gaseous P(CF3) (name: (trifluoromethyl)phosphorus) was studied in binary-encounter-Bethe (BEB) theory on G0W0 levels//ωB97X-D3(BJ) (remark: not checked against measurements), where its ionization rate constant Kiz for Maxwellian electrons at Te = 2 eV equals 1.1e-16 m³/s, its ionization rate constant Kiz for Maxwellian electrons at Te = 3 eV equals 1e-15 m³/s, its ionization rate constant Kiz for Maxwellian electrons at Te = 5 eV equals 7.6e-15 m³/s and its ionization rate constant Kiz for Maxwellian electrons at Te = 10 eV equals 4.5e-14 m³/s.
gaseous Ru(MeCp)2 (name: bis(methylcyclopentadienyl)ruthenium) was studied in binary-encounter-Bethe (BEB) theory on Hartree-Fock orbitals with an ωB97M-V threshold (remark: not checked against measurements), where its ionization rate constant Kiz for Maxwellian electrons at Te = 2 eV equals 2e-15 m³/s.
gaseous BiPh2 (name: diphenylbismuth) was studied in binary-encounter-Bethe (BEB) theory on G0W0 levels//ωB97X-D3(BJ) (remark: not checked against measurements), where its ionization rate constant Kiz for Maxwellian electrons at Te = 2 eV equals 2e-15 m³/s, its ionization rate constant Kiz for Maxwellian electrons at Te = 3 eV equals 1.2e-14 m³/s, its ionization rate constant Kiz for Maxwellian electrons at Te = 5 eV equals 6.2e-14 m³/s and its ionization rate constant Kiz for Maxwellian electrons at Te = 10 eV equals 2.7e-13 m³/s.
gaseous Co(CO)(NO)(SMe2) (name: carbonyl(dimethyl sulfide)(nitrosyl)cobalt) was studied in binary-encounter-Bethe (BEB) theory on G0W0 levels//ωB97X-D3(BJ) (remark: not checked against measurements; spin-contaminated), where its ionization rate constant Kiz for Maxwellian electrons at Te = 2 eV equals 8.9e-16 m³/s, its ionization rate constant Kiz for Maxwellian electrons at Te = 3 eV equals 5.2e-15 m³/s, its ionization rate constant Kiz for Maxwellian electrons at Te = 5 eV equals 2.8e-14 m³/s and its ionization rate constant Kiz for Maxwellian electrons at Te = 10 eV equals 1.4e-13 m³/s.
Within binary-encounter-Bethe (BEB) theory on G0W0 levels//ωB97X-D3(BJ), gaseous Sc(vinyl)Cl2 (name: dichloro(vinyl)scandium) (remark: not checked against measurements) is found to have an ionization rate constant Kiz for Maxwellian electrons at Te = 2 eV of 3.6e-16 m³/s, an ionization rate constant Kiz for Maxwellian electrons at Te = 3 eV of 3.3e-15 m³/s, an ionization rate constant Kiz for Maxwellian electrons at Te = 5 eV of 2.2e-14 m³/s and an ionization rate constant Kiz for Maxwellian electrons at Te = 10 eV of 1.1e-13 m³/s.
gaseous AlCl(OiPr) (name: chloro(isopropoxo)aluminium) was studied in binary-encounter-Bethe (BEB) theory on G0W0 levels//ωB97X-D3(BJ) (remark: not checked against measurements), where its ionization rate constant Kiz for Maxwellian electrons at Te = 2 eV equals 4.3e-16 m³/s, its ionization rate constant Kiz for Maxwellian electrons at Te = 3 eV equals 3.5e-15 m³/s, its ionization rate constant Kiz for Maxwellian electrons at Te = 5 eV equals 2.3e-14 m³/s and its ionization rate constant Kiz for Maxwellian electrons at Te = 10 eV equals 1.2e-13 m³/s.
Within binary-encounter-Bethe (BEB) theory on G0W0 levels//ωB97X-D3(BJ), gaseous BMe2(SiMe3) (name: dimethyl(trimethylsilyl)borane) (remark: not checked against measurements) is found to have an ionization rate constant Kiz for Maxwellian electrons at Te = 2 eV of 5.3e-16 m³/s, an ionization rate constant Kiz for Maxwellian electrons at Te = 3 eV of 4.5e-15 m³/s, an ionization rate constant Kiz for Maxwellian electrons at Te = 5 eV of 3e-14 m³/s and an ionization rate constant Kiz for Maxwellian electrons at Te = 10 eV of 1.6e-13 m³/s.
Within binary-encounter-Bethe (BEB) theory on G0W0 levels//ωB97X-D3(BJ), gaseous SO2Br (name: bromodioxosulfur) (remark: not checked against measurements) is found to have an ionization rate constant Kiz for Maxwellian electrons at Te = 2 eV of 1.4e-16 m³/s, an ionization rate constant Kiz for Maxwellian electrons at Te = 3 eV of 1.4e-15 m³/s, an ionization rate constant Kiz for Maxwellian electrons at Te = 5 eV of 1e-14 m³/s and an ionization rate constant Kiz for Maxwellian electrons at Te = 10 eV of 6e-14 m³/s.
gaseous RuMe3 (name: trimethylruthenium) was studied in binary-encounter-Bethe (BEB) theory on Hartree-Fock orbitals with an ωB97M-V threshold (remark: not checked against measurements), where its ionization rate constant Kiz for Maxwellian electrons at Te = 2 eV equals 6.7e-16 m³/s.
gaseous SnH2I2 (name: dihydridodiiodotin) was studied in binary-encounter-Bethe (BEB) theory on G0W0 levels//ωB97X-D3(BJ) (remark: not checked against measurements), where its ionization rate constant Kiz for Maxwellian electrons at Te = 2 eV equals 8.1e-16 m³/s, its ionization rate constant Kiz for Maxwellian electrons at Te = 3 eV equals 6e-15 m³/s, its ionization rate constant Kiz for Maxwellian electrons at Te = 5 eV equals 3.4e-14 m³/s and its ionization rate constant Kiz for Maxwellian electrons at Te = 10 eV equals 1.5e-13 m³/s.
gaseous AlCl(OEt) (name: chloro(ethoxo)aluminium) was studied in binary-encounter-Bethe (BEB) theory on G0W0 levels//ωB97X-D3(BJ) (remark: not checked against measurements), where its ionization rate constant Kiz for Maxwellian electrons at Te = 2 eV equals 3.7e-16 m³/s, its ionization rate constant Kiz for Maxwellian electrons at Te = 3 eV equals 3e-15 m³/s, its ionization rate constant Kiz for Maxwellian electrons at Te = 5 eV equals 1.9e-14 m³/s and its ionization rate constant Kiz for Maxwellian electrons at Te = 10 eV equals 1e-13 m³/s.
Within binary-encounter-Bethe (BEB) theory on G0W0 levels//ωB97X-D3(BJ), gaseous Ge(O)H (name: hydridooxogermanium) (remark: not checked against measurements) is found to have an ionization rate constant Kiz for Maxwellian electrons at Te = 2 eV of 1.6e-16 m³/s, an ionization rate constant Kiz for Maxwellian electrons at Te = 3 eV of 1.3e-15 m³/s, an ionization rate constant Kiz for Maxwellian electrons at Te = 5 eV of 8.4e-15 m³/s and an ionization rate constant Kiz for Maxwellian electrons at Te = 10 eV of 4.2e-14 m³/s.
gaseous MnO3 (name: manganese trioxide) was studied in binary-encounter-Bethe (BEB) theory on G0W0 levels//ωB97X-D3(BJ) (remark: not checked against measurements), where its ionization rate constant Kiz for Maxwellian electrons at Te = 2 eV equals 5.8e-17 m³/s, its ionization rate constant Kiz for Maxwellian electrons at Te = 3 eV equals 7.1e-16 m³/s, its ionization rate constant Kiz for Maxwellian electrons at Te = 5 eV equals 6.2e-15 m³/s and its ionization rate constant Kiz for Maxwellian electrons at Te = 10 eV equals 4e-14 m³/s.
gaseous HNiPr2 (name: diisopropylamine) was studied in binary-encounter-Bethe (BEB) theory on G0W0 levels//ωB97X-D3(BJ) (remark: not checked against measurements), where its ionization rate constant Kiz for Maxwellian electrons at Te = 2 eV equals 4.2e-16 m³/s, its ionization rate constant Kiz for Maxwellian electrons at Te = 3 eV equals 3.6e-15 m³/s, its ionization rate constant Kiz for Maxwellian electrons at Te = 5 eV equals 2.5e-14 m³/s and its ionization rate constant Kiz for Maxwellian electrons at Te = 10 eV equals 1.4e-13 m³/s.
gaseous Sn(NCO)4 (name: tetrakis(isocyanato)tin) was studied in binary-encounter-Bethe (BEB) theory on G0W0 levels//ωB97X-D3(BJ) (remark: not checked against measurements), where its ionization rate constant Kiz for Maxwellian electrons at Te = 2 eV equals 1.8e-16 m³/s, its ionization rate constant Kiz for Maxwellian electrons at Te = 3 eV equals 2e-15 m³/s, its ionization rate constant Kiz for Maxwellian electrons at Te = 5 eV equals 1.7e-14 m³/s and its ionization rate constant Kiz for Maxwellian electrons at Te = 10 eV equals 1.1e-13 m³/s.
Within binary-encounter-Bethe (BEB) theory on G0W0 levels//ωB97X-D3(BJ), gaseous SiF3(NEtMe) (name: (ethylmethylamino)trifluorosilane) (remark: not checked against measurements) is found to have an ionization rate constant Kiz for Maxwellian electrons at Te = 2 eV of 1.8e-16 m³/s, an ionization rate constant Kiz for Maxwellian electrons at Te = 3 eV of 1.7e-15 m³/s, an ionization rate constant Kiz for Maxwellian electrons at Te = 5 eV of 1.4e-14 m³/s and an ionization rate constant Kiz for Maxwellian electrons at Te = 10 eV of 8.7e-14 m³/s.
Within binary-encounter-Bethe (BEB) theory on G0W0 levels//ωB97X-D3(BJ), gaseous AlCl(NMe2)2 (name: chlorobis(dimethylamido)aluminium) (remark: not checked against measurements) is found to have an ionization rate constant Kiz for Maxwellian electrons at Te = 2 eV of 6.8e-16 m³/s, an ionization rate constant Kiz for Maxwellian electrons at Te = 3 eV of 5.1e-15 m³/s, an ionization rate constant Kiz for Maxwellian electrons at Te = 5 eV of 3.2e-14 m³/s and an ionization rate constant Kiz for Maxwellian electrons at Te = 10 eV of 1.6e-13 m³/s.
gaseous SbH2(OiPr) (name: dihydrido(isopropoxo)antimony) was studied in binary-encounter-Bethe (BEB) theory on G0W0 levels//ωB97X-D3(BJ) (remark: not checked against measurements), where its ionization rate constant Kiz for Maxwellian electrons at Te = 2 eV equals 4.1e-16 m³/s, its ionization rate constant Kiz for Maxwellian electrons at Te = 3 eV equals 3.4e-15 m³/s, its ionization rate constant Kiz for Maxwellian electrons at Te = 5 eV equals 2.2e-14 m³/s and its ionization rate constant Kiz for Maxwellian electrons at Te = 10 eV equals 1.1e-13 m³/s.
gaseous GaMe(NMe3) (name: methyl(trimethylamine)gallium) was studied in binary-encounter-Bethe (BEB) theory on G0W0 levels//ωB97X-D3(BJ) (remark: not checked against measurements), where its ionization rate constant Kiz for Maxwellian electrons at Te = 2 eV equals 1.4e-15 m³/s, its ionization rate constant Kiz for Maxwellian electrons at Te = 3 eV equals 6.9e-15 m³/s, its ionization rate constant Kiz for Maxwellian electrons at Te = 5 eV equals 3.3e-14 m³/s and its ionization rate constant Kiz for Maxwellian electrons at Te = 10 eV equals 1.5e-13 m³/s.
gaseous NbCl5 (name: niobium pentachloride) was studied in binary-encounter-Bethe (BEB) theory on G0W0 levels//ωB97X-D3(BJ) (remark: not checked against measurements), where its ionization rate constant Kiz for Maxwellian electrons at Te = 2 eV equals 3.6e-16 m³/s, its ionization rate constant Kiz for Maxwellian electrons at Te = 3 eV equals 3.7e-15 m³/s, its ionization rate constant Kiz for Maxwellian electrons at Te = 5 eV equals 2.7e-14 m³/s and its ionization rate constant Kiz for Maxwellian electrons at Te = 10 eV equals 1.5e-13 m³/s.
Within binary-encounter-Bethe (BEB) theory on G0W0 levels//ωB97X-D3(BJ), gaseous ZnMe(OMe) (name: methoxo(methyl)zinc) (remark: not checked against measurements) is found to have an ionization rate constant Kiz for Maxwellian electrons at Te = 2 eV of 2.4e-16 m³/s, an ionization rate constant Kiz for Maxwellian electrons at Te = 3 eV of 2e-15 m³/s, an ionization rate constant Kiz for Maxwellian electrons at Te = 5 eV of 1.3e-14 m³/s and an ionization rate constant Kiz for Maxwellian electrons at Te = 10 eV of 7e-14 m³/s.
gaseous SnCl3(O2CH) (name: trichloro(formato)tin) was studied in binary-encounter-Bethe (BEB) theory on G0W0 levels//ωB97X-D3(BJ) (remark: not checked against measurements), where its ionization rate constant Kiz for Maxwellian electrons at Te = 2 eV equals 2.3e-16 m³/s, its ionization rate constant Kiz for Maxwellian electrons at Te = 3 eV equals 2.5e-15 m³/s, its ionization rate constant Kiz for Maxwellian electrons at Te = 5 eV equals 2e-14 m³/s and its ionization rate constant Kiz for Maxwellian electrons at Te = 10 eV equals 1.1e-13 m³/s.
gaseous Ta(NtBu) (name: (tert-butylimido)tantalum) was studied in binary-encounter-Bethe (BEB) theory on Hartree-Fock orbitals with an ωB97M-V threshold (remark: not checked against measurements; its ionization threshold is unsure), where its ionization rate constant Kiz for Maxwellian electrons at Te = 2 eV equals 1.8e-15 m³/s, its ionization rate constant Kiz for Maxwellian electrons at Te = 3 eV equals 9e-15 m³/s and its ionization rate constant Kiz for Maxwellian electrons at Te = 5 eV equals 4e-14 m³/s.
gaseous CoOBr2 (name: dibromooxocobalt) was studied in binary-encounter-Bethe (BEB) theory on Hartree-Fock orbitals with an ωB97M-V threshold (remark: not checked against measurements; its ionization threshold is unsure), where its ionization rate constant Kiz for Maxwellian electrons at Te = 2 eV equals 2.6e-16 m³/s, its ionization rate constant Kiz for Maxwellian electrons at Te = 3 eV equals 2.4e-15 m³/s and its ionization rate constant Kiz for Maxwellian electrons at Te = 5 eV equals 1.6e-14 m³/s.
gaseous RhCl2 (name: rhodium dichloride) was studied in binary-encounter-Bethe (BEB) theory on Hartree-Fock orbitals with an ωB97M-V threshold (remark: not checked against measurements), where its ionization rate constant Kiz for Maxwellian electrons at Te = 2 eV equals 1.8e-16 m³/s.
Within binary-encounter-Bethe (BEB) theory on G0W0 levels//ωB97X-D3(BJ), gaseous BiI3 (name: bismuth triiodide) (remark: not checked against measurements) is found to have an ionization rate constant Kiz for Maxwellian electrons at Te = 2 eV of 1.4e-15 m³/s, an ionization rate constant Kiz for Maxwellian electrons at Te = 3 eV of 9.9e-15 m³/s, an ionization rate constant Kiz for Maxwellian electrons at Te = 5 eV of 5.2e-14 m³/s and an ionization rate constant Kiz for Maxwellian electrons at Te = 10 eV of 2.1e-13 m³/s.
gaseous Ga(OiPr)2 (name: diisopropoxogallium) was studied in binary-encounter-Bethe (BEB) theory on G0W0 levels//ωB97X-D3(BJ) (remark: not checked against measurements), where its ionization rate constant Kiz for Maxwellian electrons at Te = 2 eV equals 5.7e-16 m³/s, its ionization rate constant Kiz for Maxwellian electrons at Te = 3 eV equals 4.5e-15 m³/s, its ionization rate constant Kiz for Maxwellian electrons at Te = 5 eV equals 3e-14 m³/s and its ionization rate constant Kiz for Maxwellian electrons at Te = 10 eV equals 1.6e-13 m³/s.
gaseous Ga(PH3) (name: (phosphine)gallium) was studied in binary-encounter-Bethe (BEB) theory on G0W0 levels//ωB97X-D3(BJ) (remark: not checked against measurements), where its ionization rate constant Kiz for Maxwellian electrons at Te = 2 eV equals 2.6e-15 m³/s, its ionization rate constant Kiz for Maxwellian electrons at Te = 3 eV equals 9.4e-15 m³/s, its ionization rate constant Kiz for Maxwellian electrons at Te = 5 eV equals 3.2e-14 m³/s and its ionization rate constant Kiz for Maxwellian electrons at Te = 10 eV equals 1.1e-13 m³/s.
gaseous VI4 (name: vanadium tetraiodide) was studied in binary-encounter-Bethe (BEB) theory on Hartree-Fock orbitals with an ωB97M-V threshold (remark: not checked against measurements; its ionization threshold is unsure), where its ionization rate constant Kiz for Maxwellian electrons at Te = 2 eV equals 9.6e-16 m³/s and its ionization rate constant Kiz for Maxwellian electrons at Te = 3 eV equals 7.5e-15 m³/s.
Within binary-encounter-Bethe (BEB) theory on G0W0 levels//ωB97X-D3(BJ), gaseous SiH(NMe2)2 (name: bis(dimethylamido)hydridosilicon) (remark: not checked against measurements) is found to have an ionization rate constant Kiz for Maxwellian electrons at Te = 2 eV of 1e-15 m³/s, an ionization rate constant Kiz for Maxwellian electrons at Te = 3 eV of 6.2e-15 m³/s, an ionization rate constant Kiz for Maxwellian electrons at Te = 5 eV of 3.3e-14 m³/s and an ionization rate constant Kiz for Maxwellian electrons at Te = 10 eV of 1.6e-13 m³/s.
Within binary-encounter-Bethe (BEB) theory on G0W0 levels//ωB97X-D3(BJ), gaseous SrI (name: strontium monoiodide) (remark: not checked against measurements) is found to have an ionization rate constant Kiz for Maxwellian electrons at Te = 2 eV of 3.7e-15 m³/s, an ionization rate constant Kiz for Maxwellian electrons at Te = 3 eV of 1.5e-14 m³/s, an ionization rate constant Kiz for Maxwellian electrons at Te = 5 eV of 5.1e-14 m³/s and an ionization rate constant Kiz for Maxwellian electrons at Te = 10 eV of 1.5e-13 m³/s.
gaseous tBu-dad (name: 1,4-di-tert-butyl-1,4-diazabutadiene) was studied in binary-encounter-Bethe (BEB) theory on G0W0 levels//ωB97X-D3(BJ) (remark: not checked against measurements), where its ionization rate constant Kiz for Maxwellian electrons at Te = 2 eV equals 6.2e-16 m³/s, its ionization rate constant Kiz for Maxwellian electrons at Te = 3 eV equals 5.4e-15 m³/s, its ionization rate constant Kiz for Maxwellian electrons at Te = 5 eV equals 3.8e-14 m³/s and its ionization rate constant Kiz for Maxwellian electrons at Te = 10 eV equals 2.1e-13 m³/s.